Calculated properties

H-containing amorphous SiOCN (11 at.% H, simulated as Si40O40N18C10H14), one H2O molecule, lowest-energy solute site in one amorphous cell, centred 2.21 Å from the nearest atom of the solute-free host, minimum solute–host separation r(H–O) = 1.85 Å / rev-vdW-DF2 on r²SCAN+rVV10 geometries (remark: not checked against measurements; the glass is a bond-switching model; for the intact gas, which may also react with the glass) / insertion energy (from the gas phase, negative when bound) -0.73 eV
ZrN (Fm-3m), Al substitutional on N (Al_{N}) / DFT (r2SCAN) (remark: not checked against measurements) / heat of solution of aluminum (references: bulk Al, N2) 8.16 eV
amorphous Si28B6P4O75 (BPSG, 3 B : 2 P : 14 Si), one HF molecule, lowest-energy solute site in one amorphous cell, centred 2.1 Å from the nearest atom of the solute-free host, minimum solute–host separation r(H–O) = 1.39 Å / rev-vdW-DF2 on r²SCAN+rVV10 geometries (remark: not checked against measurements; the glass is a bond-switching model; for the intact gas, which may also react with the glass) / insertion energy (from the gas phase, negative when bound) -0.54 eV
non-crystalline Si2N2O, one Ar atom, lowest-energy solute site in one amorphous cell, centred 2.53 Å from the nearest atom of the solute-free host, minimum solute–host separation r(Ar–O) = 2.70 Å / r²SCAN+rVV10 (remark: not checked against measurements; a learned potential made the glass) / insertion energy (from the gas phase, negative when bound) 0.50 eV / ZPE term in the dissolution energy 0.03 eV
VN (P-6m2), Al substitutional on N (Al_{N}) / optB86b-vdW on r²SCAN geometries (remark: not checked against measurements; a structure wasn't relaxed in its final electronic state) / heat of solution of aluminum (references: bulk Al, N2) 9.43 eV
carbon-bridged OSG (SiCOH) with bridging CH2:O = 1:3 (model Si32C16O48H32), one HCl molecule, lowest-energy solute site in one amorphous cell, centred 2.99 Å from the nearest atom of the solute-free host, minimum solute–host separation r(H–O) = 1.77 Å / r²SCAN on r²SCAN+rVV10 geometries (remark: not checked against measurements; the glass is a bond-switching model) / insertion energy (from the gas phase, negative when bound) -0.32 eV
TiN (Fm-3m), interstitial O, most stable site, O next to 4 Ti and 4 N, O taken from H2O with release of H2 / RPBE on rescaled r²SCAN geometries (remark: not checked against measurements) / solution energy E_sol excluding zero-point energy 4.71 eV / solution energy with zero-point vibrational energy (ZPVE) evaluated at the r2SCAN level 4.55 eV
Sr interstitial in a-SiO2, charge state +2, EF at midgap, averaged over the lowest-energy site of each cell / HSE06 on r²SCAN geometries (remark: not checked against measurements; a learned potential made the glass) / solution energy relative to an isolated Sr atom -4.37 eV
Nb (Im-3m), interstitial Cu / RPBE on r²SCAN geometries (remark: not checked against measurements) / Cu defect formation energy (reference: elemental bulk Cu) 2.85 eV
Ta (Im-3m), substitutional Ti dopant (Ti_{Ta}) / optB86b-vdW on r²SCAN geometries (remark: not checked against measurements) / Ti defect formation energy (reference: elemental bulk Ti) 0.19 eV
a-SiO2 (1 OH per 6 Si, Si36O75H6 supercell), one CO2 molecule, lowest-energy solute site in one amorphous cell, centred 2.77 Å from the nearest atom of the solute-free host, minimum solute–host separation r(O–H) = 2.69 Å / rev-vdW-DF2 on r²SCAN+rVV10 geometries (remark: not checked against measurements; the glass is a bond-switching model) / insertion energy (from the gas phase, negative when bound) -0.31 eV
Cu interstitial in a-Al2SiO5, in the 0 charge state, mean over the most stable site of each cell / HSE06 on r²SCAN geometries (remark: not checked against measurements; a learned potential made the glass) / solution energy relative to an isolated Cu atom -0.44 eV